Simulation summary

[MACE-MPA-0 (machine-learned potential)] rhombohedral CoTeS2 (space group R-3m, rhombohedral): bulk modulus = 66 GPa
[PBEsol] tetragonal Nb5B2P (space group I4/mcm, tetragonal): bulk modulus = 245 GPa
[PBEsol] RuPd5GeSi2 (space group Amm2): bulk modulus = 195 GPa
[PBEsol] orthorhombic nickel zirconium germanide (Ni2Zr2Ge3) (space group Cmcm, orthorhombic): bulk modulus = 155 GPa
[PET-OMAD-S (machine-learned potential)] orthorhombic yttrium scandium germanide (YScGe2) (space group Pmc2_1, orthorhombic): bulk modulus = 87 GPa
[rigid-ion Morse (force field)] tetragonal strontium aluminum oxide (Sr3Al2O6) (space group I4/mmm, tetragonal): bulk modulus = 120 GPa
[PBEsol] orthorhombic Ni2AuGa intermetallic (space group Pmma, orthorhombic): bulk modulus = 188 GPa
[HSE06] rhombohedral Y8SnSb3Te4 (space group R-3m, rhombohedral): bulk modulus = 62 GPa
[PBEsol] tetragonal Y3Pd2Mg intermetallic (space group P4/mmm, tetragonal): bulk modulus = 64 GPa
[MACE-MPA-0+D3(BJ) (machine-learned potential)] rhombohedral Hg2Zn3Se4Te (space group R3m, rhombohedral): bulk modulus = 52 GPa
[PBEsol] tetragonal Ni4In2SnBi5 intermetallic (space group P-42m, tetragonal): bulk modulus = 83 GPa
[HSE06] tetragonal CaPd12Sn3 intermetallic (space group P4/mmm, tetragonal): bulk modulus = 141 GPa
[PET-OMat-S (machine-learned potential)] tetragonal TiPdNiAu intermetallic (space group I-4m2, tetragonal): bulk modulus = 173 GPa
[r2SCAN] orthorhombic Cs2Rb2TeSe (space group Imma, orthorhombic): bulk modulus = 13 GPa
[MACE-MPA-0 (machine-learned potential)] Ga4Al6P2Sb3As5 (space group C2): bulk modulus = 67 GPa
[r2SCAN] tetragonal PdRh3Ni4As2P2 (space group I4mm, tetragonal): bulk modulus = 206 GPa